First-principles data

Calculations on Mo$_{2}$Si$_{3}$C$_{5}$ (R3m) with HISS yield a computed band gap of 0.00 eV.